First-principles data

Calculations on a free-standing 2D crystal of ordered In0.5Ga0.5S (P63mc) (1 monolayer) with rVV10 yield an E_f of -0.59 eV atom⁻¹.
Calculations on B2AlAsSb2 (P3m1) with DFT-PBE (remark: doubtful: it includes the strain energy of another functional's geometry) yield an E_f of 0.16 eV atom⁻¹.
Calculations on a free-standing 2D crystal of tin platinum sulfide (SnPtS4) (P2/m) (2-layer stack) with DFT (LDA) yield a valence band maximum below the vacuum level of 6.26 eV.
Calculations on a neutral missing titanium atom (site 2 of 2) in ordered Zr0.2Ti0.8N (C2/m) (supercell of 30 atoms) with DFT (r2SCAN) yield a mean radial shift ⟨Δr⟩ of the defect's first neighbours (negative if inward) of 0.100 angstrom and a largest atomic shift in the host crystal of 0.136 angstrom.
Calculations on hafnium molybdenum carbide (HfMoC) (P3m1) with DFT-PBE yield a stiffness matrix element C13 of 121.3 GPa, a stiffness matrix element C33 of 384.1 GPa and a stiffness matrix element C44 of 41.42 GPa.
Calculations on Sb substituting for Ge in Si3C2Ge (P3m1) (1 in 4) with DFT (r2SCAN) (remark: doubtful: it includes the strain energy of another functional's geometry) yield an energy of substitution of 1.63 eV.
With DFT (r2SCAN), we obtain for the (001) surface of CaAg (Cmcm) (13.7 Å film) a surface energy per unit area of 0.73 J/m2.
Calculations on Au2CuSn3 intermetallic (Cmc21) with PET-OMat-S (machine-learned potential) yield an E_f of -0.15 eV atom⁻¹.
Calculations on a free-standing 2D crystal of lead selenite (PbSeO3) (P21/m) (2-layer stack) with vdW-DF2 yield a valence band maximum below the vacuum level of 6.06 eV.
Calculations on ordered Mg0.25Zn0.75GeO3 (C2) with MACE-MPA-0 (machine-learned potential) yield an average volume per atom of 12.2 Å^3/atom.
With DFT-PBEsol, we obtain for ordered Mg0.5Zn0.5SiO3 (Cm) a mass density of 3.941 g/cm^3, a mean distance to the closest neighbouring atom of 1.706 angstrom, an a-axis lattice constant of 12.73 angstrom, a b-axis lattice constant of 2.898 angstrom, a unit-cell parameter c of 5.608 angstrom and a ∠(a, c) of the conventional cell of 100.0 deg.
With DFT (LDA), we obtain for PtNiGa2 intermetallic (P4/mmm) (remark: doubtful: it includes the strain energy of another functional's geometry) an E_f of -0.40 eV atom⁻¹.